Simulation summary

HgS (Cmcm, No. 63) was studied in DFT-LDA, where its near-Fermi-level density of states (DOS, window half-width ≈ 0.2 eV) equals 0.364 states/eV per atom and its Fermi velocity averaged over the Fermi surface equals 6.813 10⁵ m/s.

BaSrAl7Ge (P4mm) (+1% biaxial strain in the (001) plane) was studied in GGA-PBE, where its near-Fermi-level density of states (DOS, window half-width ≈ 0.2 eV) equals 0.338 states/eV per atom, its strain energy equals 1.097 meV atom⁻¹ and its mean biaxial stress (tension positive) equals 0.872 GPa.

Within DFT-LDA, CoAl3 (Pm-3m) (+2.4% uniaxial strain along [111]) is found to have a near-Fermi-level density of states (DOS, window half-width ≈ 0.2 eV) of 0.390 states/eV per atom, a strain energy of 4.064 meV atom⁻¹ and a tension-positive uniaxial stress of 3.962 GPa.

Within rev-vdW-DF2, CuGe₂SnTe₅ (P3m1, No. 156) is found to have a near-Fermi-level density of states (DOS, window half-width ≈ 0.2 eV) of 0.612 states/eV per atom.

Within GGA-PBEsol, Au₃Sb (P6̄m2, No. 187) is found to have a near-Fermi-level density of states (DOS, window half-width ≈ 0.2 eV) of 0.359 states/eV per atom and an energy relative to the Pmm2 phase of 73.78 meV atom⁻¹.

TiNbO₄ (Cmmm, No. 65) (uniaxially strained by -2.25% along [100]) was studied in GGA-PBE, where its near-Fermi-level density of states (DOS, window half-width ≈ 0.2 eV) equals 0.585 states/eV per atom.

ZrMoO₆ (Pmm2, No. 25) ((100) in-plane biaxial strain of -3%) was studied in r²SCAN, where its near-Fermi-level density of states (DOS, window half-width ≈ 0.2 eV) equals 0.911 states/eV per atom.

Within GGA-PBE, ScAgC₂ (P4/nmm, No. 129) is found to have a near-Fermi-level density of states (DOS, window half-width ≈ 0.2 eV) of 0.218 states/eV per atom.

Within r²SCAN, Ge₂Ga₂Se₅ (P3̄m1, No. 164) is found to have a near-Fermi-level density of states (DOS, window half-width ≈ 0.2 eV) of 0.132 states/eV per atom.

tetragonal WSi₂ (I4/mmm, No. 139) ((100) in-plane biaxial strain of -0.75%) was studied in GGA-PBE, where its near-Fermi-level density of states (DOS, window half-width ≈ 0.2 eV) equals 0.088 states/eV per atom, its strain energy equals 2.555 meV atom⁻¹ and its mean biaxial stress (tension positive) equals -3.955 GPa.

Li₂AuGe (F4̄3m, No. 216) was studied in WC, where its near-Fermi-level density of states (DOS, window half-width ≈ 0.2 eV) equals 0.266 states/eV per atom and its Fermi velocity averaged over the Fermi surface equals 9.467 10⁵ m/s.

FeCoNi (Imm2) (+1% uniaxial strain along [010]) was studied in DFT-LDA, where its near-Fermi-level density of states (DOS, window half-width ≈ 0.2 eV) equals 1.083 states/eV per atom, its Fermi velocity averaged over the Fermi surface equals 2.599 10⁵ m/s, its spin polarization ratio near the Fermi energy equals -71.55 % and its maximum spin magnetic moment on a single atom equals 2.654 μB.

Within DFT-LDA, HfSeTe (P3̄m1, No. 164) is found to have a near-Fermi-level density of states (DOS, window half-width ≈ 0.2 eV) of 0.316 states/eV per atom.

NiCu₂Al (Cmmm, No. 65) ((010) in-plane biaxial strain of -1.5%) was studied in rev-vdW-DF2, where its near-Fermi-level density of states (DOS, window half-width ≈ 0.2 eV) equals 0.497 states/eV per atom and its Fermi velocity averaged over the Fermi surface equals 4.856 10⁵ m/s.

Fe₃Co₂ (Fmmm, No. 69) ((001) in-plane biaxial strain of +2.25%) was studied in DFT-LDA, where its near-Fermi-level density of states (DOS, window half-width ≈ 0.2 eV) equals 1.278 states/eV per atom, its spin polarization ratio near the Fermi energy equals -40.25 % and its maximum spin magnetic moment on a single atom equals 2.449 μB.

Mn₂Sb₂O₅ (P3̄m1, No. 164) (at 4.5 GPa) was studied in PBE+D2 (remark: doubtful: the average over energy may be far from the value at the Fermi level itself, and can even change the other way), where its near-Fermi-level density of states (DOS, window half-width ≈ 0.2 eV) equals 0.122 states/eV per atom and its spin polarization ratio near the Fermi energy equals 67.85 %.

HfPtSi₂ (Pmn2₁, No. 31) was studied in r²SCAN, where its near-Fermi-level density of states (DOS, window half-width ≈ 0.2 eV) equals 0.280 states/eV per atom.

hcp La (P6₃/mmc, No. 194) ((0001) in-plane biaxial strain of -0.8%) was studied in r²SCAN, where its near-Fermi-level density of states (DOS, window half-width ≈ 0.2 eV) equals 1.855 states/eV per atom, its Fermi velocity averaged over the Fermi surface equals 3.632 10⁵ m/s, its strain energy equals 0.739 meV atom⁻¹ and its mean biaxial stress (tension positive) equals -0.396 GPa.

Cd2FeClBr5 (P3m1) (-0.75% biaxial strain in the (0001) plane) was studied in DFT-LDA, where its near-Fermi-level density of states (DOS, window half-width ≈ 0.2 eV) equals 0.596 states/eV per atom, its spin polarization ratio near the Fermi energy equals -100 % and its maximum spin magnetic moment on a single atom equals 3.352 μB.

Within PBE+SOC, a nanosheet of Hf₂Se₃Te (remark: doubtful) is found to have a near-Fermi-level density of states (DOS, window half-width ≈ 0.2 eV) of 0.126 states/eV per atom.

Within DFT-LDA, TaWCo₆ (P4/mmm, No. 123) (biaxially strained by +1.6% in the (001) plane, cell otherwise fixed) is found to have a near-Fermi-level density of states (DOS, window half-width ≈ 0.2 eV) of 1.022 states/eV per atom.

Within r²SCAN, Ta₄Si₃ (R3m, No. 160) is found to have a near-Fermi-level density of states (DOS, window half-width ≈ 0.2 eV) of 0.554 states/eV per atom.

CoCu (P6̄m2, No. 187) (biaxially strained by +2.25% in the (101̄0) plane, cell otherwise fixed) was studied in DFT-LDA, where its near-Fermi-level density of states (DOS, window half-width ≈ 0.2 eV) equals 1.173 states/eV per atom, its Fermi velocity averaged over the Fermi surface equals 2.795 10⁵ m/s, its spin polarization ratio near the Fermi energy equals -66.91 %, its maximum spin magnetic moment on a single atom equals 1.475 μB, its strain energy equals 14.27 meV atom⁻¹ and its mean biaxial stress (tension positive) equals 9.477 GPa.

Ba₂TaZrO₆ (P4/mmm, No. 123) (at 2.5 GPa) was studied in GGA-PBEsol, where its near-Fermi-level density of states (DOS, window half-width ≈ 0.2 eV) equals 0.183 states/eV per atom.